MACE-MPA-0 (machine-learned potential) run on hexagonal GdIr3Pt2 [P6/mmm, #191] finished: elastic constant C44 = 82.50 GPa, ν (Hill average) = 0.325, vL (polycrystal) = 4.340 km/s, aggregate shear-wave velocity VS = 2.209 km/s, Debye temperature derived from elastic moduli = 281.7 K
PBEsol run on tetragonal ordered In0.5Ga0.5As [P4/nmm, #129] finished: highest Γ-point phonon frequency of the simulation cell = 213.4 1/cm